First-principles data

Fe1 Ni2 Rh1 (space group P4/mmm) by r2SCAN => mean atomic volume 11.9 Å³/atom
C5H8BrIN2OSe (space group P-1) by r2SCAN+D3(BJ) => calculated minimum direct band gap 2.607 eV